DFT results

formula & space group & theory & heat of formation [eV per atom] \\
\hline
calcium aluminum nitride Ca$_3$AlN$_3$ & Cmcm & DFT (PBEsol) & -1.04 \\